Calculated properties

HISS+SOC run on Cd4HgS4Se (space group R3m), (11-20) surface, 6.2 Å film finished: computed lowest direct bandgap = 2.754 eV
OFR2 run on ScNb2B6 (space group P-31m) finished: mean density of states in a window of roughly ±0.4 eV centred on E_F = 0.231 states/eV per atom
DFT (PBEsol) run on BaSrCdAs2 (space group Cmc2_1), (100) surface, film 9.0 angstroms in thickness finished: CBM depth below vacuum = 3.08 eV
HSE06 hybrid DFT run on ScZr4N4 (space group I4/m), C dopant on a N site (CN), sublattice concentration 1/16 finished: mean density of states in a window of roughly ±0.4 eV centred on E_F = 0.278 states/eV per atom
r2SCAN meta-GGA run on V2Fe5Pt (space group C222) (remark: doubtful) finished: magnetization M = 1.14 μB per atom
DFT-LDA run on Mg6YAg4 (space group P-6m2), neutral Ag vacancy defect (VAg) (9-fold site), 33-atom supercell (remark: doubtful: the cell isn't fully relaxed) finished: mean density of states in a window of roughly ±0.4 eV centred on E_F = 0.412 states/eV per atom
DFT (PBEsol) run on Ir6Zn5Ge (space group Cmmm) finished: volume = 13.4 Å3/atom
MGGAC run on Ni2CuAl (space group I-4m2), (100) surface, film 7.1 angstroms in thickness finished: computed energy band gap = 0.00 eV
N12 run on Au4Al (space group P2_13), (001) surface, film 3.5 angstroms in thickness (remark: doubtful: it includes the strain energy of another functional's geometry) finished: γ_surf = 0.94 J/m^2
r2SCAN+D3(BJ)-ATM run on VW (space group Cmmm), (100) surface, film 10.7 angstroms in thickness finished: mean density of states in a window of roughly ±0.2 eV centred on E_F = 0.858 states/eV per atom, electron spin polarization in an energy window around E_F = 27.11 %, largest on-site spin moment = 1.877 μ_B
HSE06 hybrid DFT run on MgGa2Te4 (space group I-42m), (101) surface, 21.4 Å film finished: CBM depth below vacuum = 4.25 eV
PET-OMat-S (machine-learned potential) run on BaPtGa (space group P2_13) (remark: without LO-TO splitting) finished: highest phonon wavenumber at q = 0 (without LO–TO splitting) = 201 1/cm
HSE06 hybrid DFT run on Rb2TeAt6 (space group I4/m), (101) surface, 6.7 Å film finished: computed lowest direct bandgap = 2.129 eV
r2SCAN meta-GGA run on MgHgSe2 (space group Cm) finished: ΔE_f = -0.84 eV atom⁻¹
SG4 run on Sr2Ca6Ir (space group Fm-3m), (111) surface, film 19.5 angstroms in thickness (remark: doubtful) finished: mean density of states in a window of roughly ±0.2 eV centred on E_F = 0.815 states/eV per atom
BLYP run on V2MoB6 (space group P6/mmm), Mn dopant on a vanadium site (Mn_{V}), sublattice concentration 1/6 (remark: doubtful: it includes the strain energy of another functional's geometry) finished: energy of substitution = 1.35 eV